| compound | symmetry | case | observed | theory | remark | result |
|---|---|---|---|---|---|---|
| W2TaSi2C5 | P3m1 | - | - | r2SCAN | - | lowest q = 0 optical phonon frequency ν_opt (minus sign if imaginary) 53.97 cm-1 |
| NaBO2 | Cmc21 | ε_[010] = -3%, uniaxial | - | DD-RSH-CAM | - | calculated bandgap 9.3 eV |
| BaCaSnF8 | Cm | - | - | PBEsol | - | average ε∞ 2.295; static refractive index n(0) averaged over directions 1.515 |
| 4H-SiC | - | -0.5% (10-10) biaxial strain | unstrained SiC (4H, P63mc): band gap 3.3 eV (indirect) | HLE17 | - | calculated bandgap 3.1 eV |
| ordered Sn0.4Si0.2Ge0.4 | Imm2 | - | - | HSE06 | - | density of states within about 0.4 eV of the Fermi energy 0.034 states/eV per atom; E_mix (ref. Sn2Si3 and Sn2Ge3, both Imm2) 2.841 meV per atom |
| TiCo3B | Pm-3m | - | - | rSCAN | - | formation energy per atom -0.2 eV/atom |
| Ga4AlPSb4 | R3m | - | - | mBEEF | - | volume per atom 27 Å3/atom |
| CdSnZn2Te4 | I-4 | - | - | r2SCAN-L | doubtful: it includes the strain energy of another functional's geometry | formation energy per atom -0.4 eV/atom |
| CaPtGe | P63/mmc | - | - | GAM | doubtful: it relaxed to a cell whose proportions differ from the given one's by over 8% | density of states within about 0.2 eV of the Fermi energy 0.485 states/eV per atom |
| MgW4AlC2 | P-6m2 | - | - | r2SCAN+SOC | - | formation energy per atom 0.1 eV/atom |
| Zr2AgAl | P4/mmm | ε_[110] = +1.5%, uniaxial | - | PET-OMAD-S (machine-learned potential) | - | lowest q = 0 optical phonon frequency ν_opt (minus sign if imaginary) 101.3 cm-1 |
| PdAl | P213 | +2.25% shear strain between [110] and [001] | - | HSE12s | - | density of states within about 0.2 eV of the Fermi energy 0.212 states/eV per atom; E_strained − E_unstrained 1.800 meV per atom; shear stress 1.641 GPa |
| LiZn2AlO4 | I-42m | - | - | PBEsol | - | ε(0) 7 |
| Y2AlC | R-3m | - | - | PET-OMat-S (machine-learned potential) | - | lowest q = 0 optical phonon frequency ν_opt (minus sign if imaginary) 129.0 cm-1 |
| BiSbTe5 | Cm | - | - | PET-MAD-S 1.6+D3(BJ) (machine-learned potential) | - | lowest q = 0 optical phonon frequency ν_opt (minus sign if imaginary) 36.62 cm-1 |
| Sr2AuSb | P4/mmm | - | - | HSE06 | - | density of states within about 0.2 eV of the Fermi energy 0.247 states/eV per atom; mean Fermi speed 7.524 10⁵ m/s |
| ZrAgGa2 | P4/mmm | +1.5% (001) biaxial strain | - | r2SCAN | - | density of states within about 0.2 eV of the Fermi energy 0.328 states/eV per atom; mean Fermi speed 6.821 10⁵ m/s; E_strained − E_unstrained 4.373 meV per atom; half-trace of the in-plane stress tensor (compression negative) 2.491 GPa |
| Ba2LaTaO6 | C2/m | at 10 gigapascals | - | HSE06 | - | volume per atom 15 Å3/atom |
| Mg2SSe | R-3m | at 2.5 GPa | - | r2SCAN | - | lowest q = 0 optical phonon frequency ν_opt (minus sign if imaginary) 149.1 cm-1; average lattice thermal conductivity at room temperature 7.237 W/m·K; lattice thermal conductivity perpendicular to the c axis at room temperature 7.100 W/m·K; κL,c(300 K) 7.511 W/m·K; mean phonon thermal conductivity κph at room temperature, excluding phonon-isotope scattering 7.526 W/m·K |
| Na2ThP2 | P-3m1 | +4.5% uniaxial strain along [0001], other dimensions held | - | RS-DDH | - | calculated direct band gap 2.311 eV |
| CdPbF6 | R-3 | - | - | PBEsol | - | ε(0) 7 |
| Ba2SrNiO4 | C2/c | - | - | r2SCAN | - | formation energy per atom -2.4 eV/atom |
| HfNb2Ti3N6 | P312 | on the lattice of HfNb2Mo3N6 | - | HSE06 | - | calculated bandgap 0.0 eV |
| BaCaGe4O10 | P1 | - | - | rigid-ion Morse (force field) | doubtful | G_VRH 42.36 GPa; Hill-averaged Young's modulus 115.5 GPa; maximum phonon frequency at Γ (simulation cell) 905.4 cm-1; Voigt-Reuss-Hill Poisson ratio ν_VRH 0.363; longitudinal wave velocity of the polycrystalline aggregate 6.122 km/s; polycrystalline transverse sound velocity 2.837 km/s |
| ordered Ga0.25Al0.75N | P3m1 | ε_[0001] = -0.75%, uniaxial | - | CHGNet 0.3.0 (machine-learned potential) | - | volume per atom 11 Å3/atom |
| HfZr2C2 | C2/m | - | - | r2SCAN | - | density of states within about 0.4 eV of the Fermi energy 0.411 states/eV per atom |
| Li2ScGaTe4 | I-4 | - | - | r2SCAN | - | calculated bandgap 1.7 eV |
| CaNi3 | R-3m | - | - | r2SCAN | without LO-TO splitting | top zone-centre optical mode 298 cm-1 |
| Ta2W4Ti | R-3m | - | - | r2SCAN+SOC | - | volume per atom 16 Å3/atom |
| Al2BP2As | P3m1 | -1.5% (10-10) biaxial strain | - | PBEsol | - | calculated bandgap 0.8 eV |
| CaMnRhP2 | I-4m2 | +1% uniaxial deformation along [100], cell otherwise fixed | - | LDA | - | density of states within about 0.2 eV of the Fermi energy 0.426 states/eV per atom; E_strained − E_unstrained 1.307 meV per atom; σ_uniaxial (tensile > 0) 2.921 GPa |
| CsRb4Cl5 | Immm | - | - | HSE12s | - | calculated bandgap 6.2 eV |